When BaSrCd2Zn2N4 [Amm2, #38] is calculated with HSE06 hybrid DFT, the theoretical band gap is 0.00 eV.